HSE06 predicts that ferroelectric orthorhombic hafnia (uniaxial strain ∥ [100]: +1%, transverse dimensions constant) has a calculated smallest direct gap of 6.312 eV. As measured, unstrained HfO2 (phase not stated) has a smallest direct gap of 5.9 eV.